MoCl$_4$/HI process for Mo, MoCl$_4$(g) + 4 HI(g) → Mo(s) + 2 I2(g) + 4 HCl(g) | r²SCAN+rVV10//rev-vdW-DF2 (remark: this method missed its lab check, putting depositions too far uphill) | E$_{elec}$(products) − E$_{elec}$(reactants): 1.02 eV | thermodynamic driving force as ΔG of reaction at 200 °C, each gas at 1 bar: 0.70 eV | thermodynamic driving force as ΔG of reaction at 300 °C, each gas at 1 bar: 0.61 eV | thermodynamic driving force as ΔG of reaction at 400 °C, each gas at 1 bar: 0.52 eV
reaction Ru(C6H6)(chd)(g) + 1/2 O2(g) → Ru(s) + 2 C6H6(g) + H2O(g), chd: 1,3-cyclohexadiene | rev-vdW-DF2 (remark: this method missed its lab check, putting depositions too far uphill) | E$_{elec}$(products) − E$_{elec}$(reactants): -3.46 eV | thermodynamic driving force as ΔG of reaction at 200 °C, each gas at 1 bar: -4.56 eV | thermodynamic driving force as ΔG of reaction at 300 °C, each gas at 1 bar: -4.78 eV | thermodynamic driving force as ΔG of reaction at 400 °C, each gas at 1 bar: -5.00 eV
reaction Rh(acac)(cod)(g) + 3/4 CH3CH2OH(g) → Rh(s) + 7/4 CH2CO(g) + 5 C2H4(g) + CO(g), acac: acetylacetonate, cod: 1,5-cyclooctadiene | optB88-vdW//rev-vdW-DF2 (remark: this method missed its lab check, putting depositions too far uphill) | E$_{elec}$(products) − E$_{elec}$(reactants): 6.25 eV | thermodynamic driving force as ΔG of reaction at 200 °C, each gas at 1 bar: 0.62 eV | thermodynamic driving force as ΔG of reaction at 300 °C, each gas at 1 bar: -0.42 eV | thermodynamic driving force as ΔG of reaction at 400 °C, each gas at 1 bar: -1.45 eV